DFT results

DFT (PBEsol) run on wurtzite CdSe, copper at the cadmium position, 1 in 18 (remark: doubtful) finished: net spin magnetisation per cell = 0.246 Bohr magnetons, highest spin moment of any atom = 0.073 Bohr magnetons
optPBE-vdW run on Sc2VAlO6 in R3, #146, germanium at the aluminum position, 1 in 4 finished: net spin magnetisation per cell = 9.001 Bohr magnetons, highest spin moment of any atom = 2.003 Bohr magnetons
DFT-LDA run on Sr3CoC3N3 in P63/m, #176, iron at the cobalt position, 1 in 4 finished: net spin magnetisation per cell = 0.925 Bohr magnetons, highest spin moment of any atom = 0.064 Bohr magnetons
r2SCAN meta-GGA run on Cd6SSe2Te3 in Pmm2, As substituting for Se, 1 in 4 (remark: doubtful: the moment doesn't fit the electron count, so bands are partly filled on this k-mesh) finished: net spin magnetisation per cell = 0.556 Bohr magnetons, highest spin moment of any atom = 0.179 Bohr magnetons
WC run on β′-MoO3 in P21/c, Au substituting for Mo (6-fold site), 1 in 8 finished: net spin magnetisation per cell = 1 Bohr magnetons, highest spin moment of any atom = 0.687 Bohr magnetons
r2SCAN meta-GGA run on scheelite-type BaWO4 in I41/a, Ga substituting for W, 1 in 4 finished: net spin magnetisation per cell = 3 Bohr magnetons, highest spin moment of any atom = 0.627 Bohr magnetons
r2SCAN meta-GGA run on La3YO6 in R-3, Pb substituting for Y (site 1 of 2), 1 in 4 finished: net spin magnetisation per cell = 1 Bohr magnetons, highest spin moment of any atom = 0.206 Bohr magnetons
optB86b-vdW run on LiNbO3-type MgTiO3, gallium at the titanium position, 1 in 8 finished: net spin magnetisation per cell = 0.999 Bohr magnetons, highest spin moment of any atom = 0.163 Bohr magnetons
mBEEF run on Lu2AlNbO7 in Cm, neutral Lu vacancy, 33-atom cell finished: net spin magnetisation per cell = 3 Bohr magnetons, highest spin moment of any atom = 0.711 Bohr magnetons
r2SCAN meta-GGA run on Pu2O2S in P-3m1, neutral O vacancy, 30-atom cell finished: net spin magnetisation per cell = 62 Bohr magnetons, highest spin moment of any atom = 5.122 Bohr magnetons
r2SCAN+rVV10 run on Yb4Rh7Sb6 in Im-3m, #229, cobalt at the rhodium position (6-fold site), 1 in 14 (remark: doubtful) finished: net spin magnetisation per cell = 1.269 Bohr magnetons
r2SCAN+rVV10 run on Ruddlesden-Popper Ba2SnO4 in I4/mmm, Si substituting for O (next to 1 Sn), 1 in 20 finished: net spin magnetisation per cell = 2 Bohr magnetons, highest spin moment of any atom = 0.747 Bohr magnetons
mTASK run on cation-ordered rock-salt Li3NbO4, nitrogen at the oxygen position (next to 3 Li and 3 Nb), 1 in 16 finished: net spin magnetisation per cell = 1 Bohr magnetons, highest spin moment of any atom = 0.581 Bohr magnetons
DFT (PBEsol) run on BaSiF6 in Fm-3m, #225, neutral missing barium atom, 32-atom cell finished: net spin magnetisation per cell = 2 Bohr magnetons, highest spin moment of any atom = 0.188 Bohr magnetons
DFT (PBEsol) run on GaSF, neutral Ga vacancy in a sheet, 48-atom cell finished: net spin magnetisation per cell = 3 Bohr magnetons, highest spin moment of any atom = 0.614 Bohr magnetons
BLYP run on ordered In0.75Ga0.25Te0.125Se0.875, mercury at the indium position (site 3 of 6) in a sheet, 1 in 12 finished: net spin magnetisation per cell = 0.983 Bohr magnetons, highest spin moment of any atom = 0.083 Bohr magnetons
DFT (PBEsol) run on BaSnTi2O6 in P4mm, F substituting for O (site 4 of 4), 1 in 24 (remark: doubtful) finished: net spin magnetisation per cell = 0.111 Bohr magnetons, highest spin moment of any atom = 0.015 Bohr magnetons
DD-PBE0 run on ordered BaZr0.5Ti0.5O3 in P4mm, #99, niobium at the zirconium position, 1 in 4 (remark: doubtful: the run may have ended in a false, metastable or unconverged electronic or spin state) finished: net spin magnetisation per cell = 0.250 Bohr magnetons, highest spin moment of any atom = 0.057 Bohr magnetons
r2SCAN meta-GGA run on WO3 in P-421m, #113, aluminum at the tungsten position, 1 in 8 finished: net spin magnetisation per cell = 3 Bohr magnetons, highest spin moment of any atom = 1.148 Bohr magnetons
HSE06 hybrid DFT run on Sr3V2O5H2 in Immm, #71, nitrogen at the oxygen position (site 1 of 3), 20% N (remark: not the ground state) finished: net spin magnetisation per cell = 3 Bohr magnetons, highest spin moment of any atom = 1.250 Bohr magnetons
rev-vdW-DF2 run on Ga8Te3Se5 in P3m1, P substituting for Se (site 5 of 5), 6.67% P (remark: doubtful: the moment doesn't fit the electron count, so bands are partly filled on this k-mesh) finished: net spin magnetisation per cell = 0.558 Bohr magnetons, highest spin moment of any atom = 0.065 Bohr magnetons
r2SCAN meta-GGA run on Ga4Al3P3As4 in R3m, #160, neutral phosphorus self-interstitial, 42-atom cell (remark: doubtful) finished: net spin magnetisation per cell = 0.333 Bohr magnetons, highest spin moment of any atom = 0.048 Bohr magnetons
TASK run on zinc-blende GaP in F-43m, Na substituting for Ga, 6.25% Na (remark: doubtful: the moment doesn't fit the electron count, so bands are partly filled on this k-mesh) finished: net spin magnetisation per cell = 0.889 Bohr magnetons, highest spin moment of any atom = 0.083 Bohr magnetons
r2SCAN+D3(BJ)-ATM run on ordered In0.75Ga0.25Te0.25Se0.75 in Pmn21, #31, neutral gallium antisite on the selenium site (site 3 of 3), 32-atom cell (remark: doubtful: the moment doesn't fit the electron count, so bands are partly filled on this k-mesh) finished: net spin magnetisation per cell = 0.778 Bohr magnetons, highest spin moment of any atom = 0.159 Bohr magnetons
r2SCAN+D3(BJ) run on LiCa2ReO6 in C2/m, #12, neutral missing oxygen atom (2-fold site), 40-atom cell finished: net spin magnetisation per cell = 2 Bohr magnetons, highest spin moment of any atom = 0.389 Bohr magnetons
r2SCAN meta-GGA run on V4O9Br in P1, #1, far pair finished: net spin magnetisation per cell = 2 Bohr magnetons, highest spin moment of any atom = 0.429 Bohr magnetons
r2SCAN meta-GGA run on beta-HgS in F-43m, Rh substituting for Hg, 1 in 16 finished: net spin magnetisation per cell = 2.928 Bohr magnetons, highest spin moment of any atom = 1.667 Bohr magnetons
r2SCAN meta-GGA run on cubic perovskite SrSiO3, gadolinium at the strontium position, 1 in 8 (remark: doubtful) finished: net spin magnetisation per cell = 7.065 Bohr magnetons, highest spin moment of any atom = 6.564 Bohr magnetons
r2SCAN meta-GGA run on ordered Mg0.4Cd0.2Zn0.4O in Imm2, #44, copper at the zinc position (site 1 of 2), 1 in 10 finished: net spin magnetisation per cell = 1 Bohr magnetons, highest spin moment of any atom = 0.673 Bohr magnetons
vdW-DF2 run on InGaO3 II, iron at the indium position, 1 in 6 finished: net spin magnetisation per cell = 1.001 Bohr magnetons, highest spin moment of any atom = 1.038 Bohr magnetons
r2SCAN meta-GGA run on NaBiF6 in R-3, #148, neutral missing fluorine atom, 32-atom cell finished: net spin magnetisation per cell = 1 Bohr magnetons, highest spin moment of any atom = 0.167 Bohr magnetons
r2SCAN+D3(BJ)-ATM run on KLa2TaO6 in R3, Ti substituting for Ta, 1 in 4 finished: net spin magnetisation per cell = 1 Bohr magnetons, highest spin moment of any atom = 0.288 Bohr magnetons